- ordered Hf0.75Ti0.25Se2 [P-3m1]: optPBE-vdW mixing energy relative to HfSe2 and TiSe2 in the P-3m1 structure 10.93 meV/atom